PBE predicts that monoclinic GeSiN2O (Cc) (+1.5% equibiaxial strain in (100), other strain components zero) has an elastic strain energy of 4.384 meV/atom and a mean in-plane stress (negative in compression) of 3.848 GPa. PBE+D3(BJ) predicts that hexagonal ordered W0.5Mo0.5OS (P-6m2) has a lattice parameter a of 2.970 Å, a length of lattice vector c of 11.23 Å, a theoretical density of 7.276 g/cm3, an average nearest-neighbor distance of 2.232 Å, a shortest center-to-vertex distance in the S coordination polyhedron of 2.377 Å and a maximum first-shell S–neighbour separation r_max of 2.377 Å. rigid-ion Morse (force field) gives Ni-diopside (CaNiSi2O6) (under uniaxial strain of +2% in the [001] direction) an elastic strain energy of 2.461 meV/atom and a σ_uniaxial (tensile > 0) of 3.550 GPa. PBEsol+D3(BJ) predicts that trigonal ordered GaTe0.25Se0.25S0.5 (P3m1) has a cell volume per atom of 22.9 Å3/atom. rVV10 gives trigonal GeSb4Te7 (-0.8% equibiaxial strain in (0001)) a calculated E_gap of 0.17 eV. In experiments on GeSb4Te7 (amorphous), the optical gap is 0.5 eV (film, optical transmission). PBEsol gives Heusler LiAg2In (Fm-3m) a N(E) within ~0.2 eV of EF of 0.270 states/eV per atom, a mean carrier speed at the Fermi energy of 12.66 10⁵ m/s, a VRH shear modulus G of 21.18 GPa, a Hill-averaged Young's modulus of 58.21 GPa, an elastic stiffness constant C11 of 84.55 GPa and an elastic stiffness constant C12 of 73.06 GPa. PBE gives rhombohedral LuNiFeO4 (R3m) (-3% equibiaxial strain in (0001)) a magnetic moment per atom of 0.68 μB/atom. PBEsol gives NaPd2O3 (R-3m) a theoretical density of 5.401 g/cm3, an average nearest-neighbor distance of 2.084 Å, a lattice parameter a of 6.039 Å, a length of lattice vector c of 16.57 Å and an average nearest-neighbor distance at the 6-coordinate Na site of 2.463 Å. r2SCAN gives cubic CsTlF3 (Fm-3m) a cell volume per atom of 21.9 Å3/atom. PW91 predicts that orthorhombic SrPbHf2S6 (Amm2) has a me* of 0.41 mₑ. PBE0 gives tetragonal ordered Ga0.6Al0.4Sb (I-4m2) a calculated Eg^dir of 1.335 eV. Experimentally, Ga0.6Al0.4Sb (alloy, F-43m) has a band gap of 1.16 eV (300 K, cast ingot, p-type 8.6e17 to 2.8e18 cm-3, optical). r2SCAN predicts that cubic NiHgF3 (Pm-3m) has a N(E) within ~0.2 eV of EF of 0.345 states/eV per atom, a spin polarisation of the electronic states near the Fermi level of 45.55 % and a maximum site-projected spin moment of 1.802 Bohr magnetons.